Si(111) with one Cl bonded to every outermost Si atom, etch step (*Si)SiCl3 → *SiCl + SiCl2(g) (SiCl2 leaving; once the site has reacted with 2 HCl), 1.15 nm² surface cell
functional: HSE06-D3(BJ)//r2SCAN+rVV10 with a ωB97M-V cluster correction
remark: not checked against measurements; includes the strain of a crowded layer
reaction energy to the adsorbed products, before desorption: -0.14 eV

Sc substituting for Al at the Σ5 (310)[001] symmetric tilt grain boundary in L12 Al3Sc, 0.95 solute atoms per nm²
functional: RPBE
remark: not checked against measurements
segregation energy at the most favorable site relative to the corresponding bulk Al₃Sc site, negative if segregating: -1.14 eV